crystal & case & theory & remark & result \\
\hline
the gas-phase reaction Sr(dmp)2 → Sr(dmp) + dmp & dmp: 3-dimethylaminopropyl & r²SCAN-D4//PBE0-D3(BJ) & not checked against measurements & BDE_298 220.9 kJ/mol \\
splitting of CHCC* into CH* and C2* on the tetragonal MoSi$_2$(112) surface with silicon as the outermost layer & - & RPBE//rev-vdW-DF2 & not checked against measurements; the surface itself rearranges & ΔE of reaction with adsorbates at infinite separation 0.96 eV \\
the reaction Ir(acac)(CO)2* + O* → Ir(CH3C(O)CC(CH3)O)(CO)2* + OH* on Ir(111) precovered with 7.4 O per nm² & 1.61 nm² cell, acac: acetylacetonate & optB88-vdW//rev-vdW-DF2 & the same calculation in rev-vdW-DF2 missed its lab check on clean surfaces' barriers; the clean surface's cell may differ in width & change in transition-state energy from the clean surface, with both energies relative to the gas 2.40 eV \\
C–H bond cleavage in adsorbed cyclopentadienyl to give cyclo[CCHCHCHCH]* + H* on Al/Ni-terminated NiAl(110) & - & RPBE//rev-vdW-DF2 & not checked against measurements & ΔE of reaction with adsorbates at infinite separation 0.35 eV \\
a free-standing (111) film of 4 cation layers cut from non-polar orthorhombic (Pbcn) Hf0.5Zr0.5O2 & indexed on a 4.9 × 5.7 × 5.2 Å cell, Hf and Zr in alternate planes, bare & r²SCAN+rVV10 & not checked against measurements; it may have no barrier to the lower form; only metastable; the k-mesh can miss a band edge & bulk-referenced EA on the higher-vacuum-level side of the slab 2.60 eV; electron affinity from the bulk CBM at the surface with the lower vacuum level 2.48 eV \\
clean (0001) surface of ruthenium & reaction Ti(NMe2)4 → C8H23N4Ti* + H* (by C-H scission; Ti(NMe2)4 = tetrakis(dimethylamido)titanium) at a full inhibitor layer of (dimethylamino)trimethylsilane (bound by SiMe3(NMe2) → SiC5H14N* + ½ H2; 1.9 per nm²), 1.57 nm² cell, gas at 10 Pa & transition-state theory on rev-vdW-DF2//r²SCAN+rVV10 & not checked against measurements; the inhibitors move aside, over an unknown barrier; with estimated vibrations & Arrhenius activation energy at 250 °C, relative to the adsorbed state 1.29 eV; log10 of the rate constant from the adsorbed state in s⁻¹ at 250 °C -4.3; log10 of the back-reaction rate constant in s⁻¹ at 250 °C 8.0; log10 of the reaction probability per surface collision at 250 °C -18.6 \\
gas-phase ion-pair process e⁻ + SiH$_2$(CF$_3$) → SiH$_2$⁺ + CF$_3$⁻ + e⁻ & - & B2GP-PLYP-D3(BJ)//ωB97X-D3(BJ) & not checked against measurements & thermochemical threshold at 0 K 9.88 eV \\
gaseous MoS⁻ & sextet, anion of: molybdenum monosulfide & ωB97X-D3(BJ) & - & Mo-S internuclear distance 2.197 Å \\
bare Mo(110) & surface Mo atom (bonded to H and 10 Mo; level with the adsorbate-free surface's top heavy atom; one of 2 alike) beside the adsorbed product of the step NMe2* → MeN=CH2* + H* (earlier: NMe2 is adsorbed alone), coverage 0.89 per nm² & r²SCAN+rVV10 & the product may have lower forms & bonded Mo–H distance 1.91 Å; length of the shortest molybdenum–molybdenum bond 2.65 Å; longest Mo–Mo bond 3.14 Å \\
substrate-free ZrO$_2$ film with a thickness of 6 cation layers, cut parallel to the (001) plane of the polar Pca21 crystal & polar axis c, at +3% biaxial strain, with 1 × (OH⁻ added on the positive face and H⁺ added on the negative face) per 28 Å² cell & PBEsol on r²SCAN+rVV10 geometries & not checked against measurements; sensitive to the arrangement of H & vacuum level step across the film (positive-polarization side minus negative-polarization side) 0.51 eV \\
α-Al$_2$O$_3$(0001) slab with a fluorinated surface holding 10.2 F per nm² & reaction AlH* + F* + H2(g) → AlH2* + HF(g) at a top Al atom (originally bonded to 3 F and 3 O), in a rebuilt form of the surface, 1.37 nm² cell & RPBE//r²SCAN+rVV10 & not checked against measurements; a state may be metastable; the starting site has a lower form; the surface has many rebuilt forms, and lower ones may exist & reaction energy for uptake of the ligand 2.09 eV \\
gas-phase dissociative electron attachment e⁻ + Sn(NMe2) → Sn⁻ + NMe2 & - & ωB97M-V//ωB97X-D3(BJ) & not checked against measurements & thermochemical threshold at 0 K 1.36 eV \\
AlBr$_2$I(a) → AlBrI(a) + Br(a) on the Al-terminated (110) face of Al$_3$Ti & - & RPBE//rev-vdW-DF2 & this method puts whole depositions too far uphill & ΔE of reaction with adsorbates at infinite separation -0.04 eV \\
the aqueous equilibrium [WO2F3(H2O)]⁻ ⇌ [WO2F3(OH)]²⁻ + H⁺ & - & PBE0-D3(BJ)/SMD//B3LYP-D4 with 12 explicit outer waters & the same calculation in ωB97M-V/SMD missed its lab check; the method's mean absolute error on like measurements is 2.2 log units & acidity constant pK_a at 25 °C 4.0 \\
a-Si$_3$N$_4$ slab terminated by NH$_2$ (4.3 nm⁻²) and NH (4.3 nm⁻²) & reaction PH2(tBu) → C4H10P* + H* (by P-H scission, with the H going to the surface's N, opening one of the surface's Si-N bonds; PH2(tBu) = (tert-butyl)phosphine), 1.16 nm² cell, gas at 10 Pa & transition-state theory on rev-vdW-DF2//r²SCAN+rVV10 & this method missed its lab check on sticking probabilities; its edge-sharing tetrahedra may be unusually reactive; one patch of a glass that a learned potential made; the product can fall back, so it assumes a further step that takes 1 s; the slab has a lower form & log₁₀ of the net reaction rate per surface site (s⁻¹) at 150 °C, side reactions ignored -19.3; log₁₀ of the net reaction rate per surface site (s⁻¹) at 250 °C, side reactions ignored -18.2; log₁₀ of the net reaction rate per surface site (s⁻¹) at 350 °C, side reactions ignored -17.5; log₁₀ of the net reaction rate per surface site (s⁻¹) at 450 °C, side reactions ignored -16.9 \\
gaseous W(CO)4(NCMe) & name: (acetonitrile)tetracarbonyltungsten & r²SCAN-D4//ωB97X-D3(BJ) & not checked against measurements & vertical ionization potential 7.43 eV; adiabatic IP 7.34 eV; EA_v 1.25 eV; adiabatic electron affinity 1.49 eV; VDE of the anion 1.60 eV \\
a 5-atom Pt cluster on bare tetragonal W2N(001), of the β-Mo2N type & unreacted with the surface & RPBE & the same calculation in r2SCAN+rVV10 missed its lab check; rests on an intact structure that is metastable against reacting with the surface; the surface is metastable, as it has a lower form & energy of the heaped or upright form less the flat-lying form 2.30 eV \\
BF$_3$ adsorbed on AlN(0001) with NH$_2$ on 3/4 of the top Al atoms and NH$_3$ on the remaining 1/4 & coverage 1.00 per nm², intact & ωB97M-V//r²SCAN+rVV10 & not checked against measurements; the slab has an unscreened polarization field & adsorption energy E$_{ads}$ (negative = exothermic) -1.11 eV \\
oxygen interstitial (O_i) in amorphous Ga$_2$O$_3$ & at a site where it rests at charge 0 as a peroxide ion, with O bonded to Ga at 1.88 Å, Ga at 2.15 Å, and O bonded to Ga at 1.98 Å, Ga at 2.08 Å & HSE06 (relaxed in HSE06) & a learned potential made the glass; not checked against measurements, and a related check on crystals missed; the RPA puts such levels lower in energy; one site in one model & (0/−2) level's depth below the conduction band minimum 1.78 eV \\
Al-substituted InGaZnO$_4$ (R3m, 11.1% of the Ga sublattice, 1.4×10²¹ cm⁻³) & crystal with Ga and Zn in separate layers, periodic array of neutral dopants, at the undoped r2SCAN lattice, no spin-orbit coupling & DFT (r2SCAN) & not checked against measurements & dopant-induced VB edge shift (host-core reference) -0.003 eV; band-unfolding weight of the VBM state 99 %; atom-projected weight of Al at the valence band edge E$_V$ 0.1 %; change in CBM energy due to doping, with the host atom cores as reference 0.051 eV; retained spectral weight at the conduction band minimum (CBM) 100 %; CBM weight on Al 1.0 % \\
amorphous SiO2 with 4.1 OH per nm² & reaction C6H4N3* + H* → benzotriazole at a full inhibitor layer of benzotriazole (bound by benzotriazole + OH* → C6H4N3* + H2O; 2.1 per nm²), 1.45 nm² cell & HSE06-D3(BJ)//r²SCAN+rVV10 & r2SCAN+rVV10 missed its lab check on layers' densities and losses; one patch of a glass that a learned potential made; the saddle covers only part of the step; the slab has a lower form & energy barrier 1.97 eV \\
gaseous Nb(NtBu)Br2 & name: dibromo(tert-butylimido)niobium & ωB97M-V without VV10//ωB97X-D3(BJ) & not checked against measurements & mean static electronic polarisability 22.0 Å³ \\
reaction cyclo[CH(SiH3)CHCHCHCH]* → (Cp)* + SiH3* on Sc/Si-terminated ScSi(010) (axes c < a < b) & - & harmonic transition-state theory on RPBE//rev-vdW-DF2 & - & 300 °C reverse rate constant per site at unit coverages, log10(k/s⁻¹) -0.5; reactive sticking coefficient at 300 °C (log10) -0.4 \\
Cl at the CSL interface of Cu(111) with two graphene layers & one solute atom per 0.66 nm², matched at 12:13 surface cells, rotated by 16.1°, graphene strained by -1.5% and -1.5% & r²SCAN+rVV10 & the same calculation in r2SCAN missed its lab check; an idealized interface, with no sites tried inside the graphene & change in ideal cleavage energy per impurity atom with the impurity staying on graphene (Rice–Wang, negative if weakening) 1.27 eV; change in the work of separation per area (solute on the graphene fracture surface) 0.31 J/m² \\